Crystal  Space group  Functional  Remark  Result  observed
Nd2(C3H2O6)3·6H2O  R32  r2SCAN+rVV10  -  mean electron effective mass 49.00 electron masses  -
MnGeO3 ilmenite  -  r2SCAN+U  -  energy above hull 0.0 meV/atom; density 5.57 g/cm³  MnGeO3 (orthopyroxene (enstatite type), Pbca): density = 4.777 g/cm³ (X-ray lattice constants)
yttrium platinum silicide YPtSi3  I4mm  DFT-r2SCAN  -  interband ε2 (3 eV) 19; interband ε2 (5 eV) 8.2  -
titanium vanadium carbide Ti5VC6  C2/m  DFT-r2SCAN  metallic, and in good metals electrons carry most of the heat  electronic thermal conductivity by Wiedemann Franz at 300 K 34 W/(m K); bulk over shear modulus 1.35; longitudinal sound speed 10.4 km/s; transverse sound speed 6.33 km/s; mean sound speed 6.99 km/s; Debye temperature 969 K; minimum lattice thermal conductivity 2.8 W/(m K)  -